- Y₄HfN₅ [Immm]: r²SCAN elongation of the equilibrium morphology 1.01, flatness of the Wulff polyhedron 1.025, area-weighted mean surface energy from the Wulff construction 1.20 J/m2, formation energy ΔEf for a 5 nm crystallite -1.804 eV atom⁻¹, degree of sphericity of the equilibrium crystal habit 0.81